Calculated properties

r2SCAN+D3(BJ) run on Zr3C2As (P6_3/mmc) finished: computed electronic band gap = 0.0 eV
HSE06 run on In2SnS5 (P1) finished: computed electronic band gap = 2.5 eV
r²SCAN run on Cs4Li4PoTe3 (I4mm) finished: lattice parameter a = 7.207 angstrom, cell length c = 16.73 angstrom, ρ = 4.400 g/cc, mean nearest-neighbour distance = 3.219 angstrom
rVV10 run on WMo3Se4Te4 (P3m1) finished: computed electronic band gap = 0.4 eV
GGA-PBEsol run on MgY3C (Pm-3m) finished: volume per atom = 24 Å³ per atom
GGA-PBEsol run on CsKRb2Br4F4 (Amm2) finished: polycrystalline longitudinal sound velocity = 2.821 km/s, v_t (polycrystal) = 1.359 km/s, Debye temperature (elastic) = 152.1 K
MACE-MPA-0 (machine-learned potential) run on Sc6Bi2SbS3 (C2/m), uniaxial ε_[010] = +1.6%, ε_⊥ = 0 finished: energy difference ΔE with respect to the unstrained lattice = 1.845 meV per atom, axial stress under uniaxial loading (tensile positive) = 1.675 GPa
HSE06 run on Co2Al3 (P-3m1) finished: computed electronic band gap = 0.0 eV
OFR2 run on Sr4Ir4CdInSi2 (I4mm) finished: N(E) within ~0.4 eV of E_F = 0.403 states/eV per atom, formation energy referenced to the P4mm phases of Sr2Ir2InSi and Sr2Ir2CdSi = 0.031 meV per atom
MGGAC run on Au3Ag2 (C2/m) finished: N(E) within ~0.2 eV of E_F = 0.246 states/eV per atom
r²SCAN run on PdGa (P213), on the lattice of PdAl finished: electron-phonon coupling strength λ = 0.252, 300 K electron mean free path = 13.08 nm
r2SCAN-L run on Ba2LuPO6 (Fm-3m) (remark: doubtful) finished: hole effective mass m_h* harmonically averaged over directions = 1.860 m0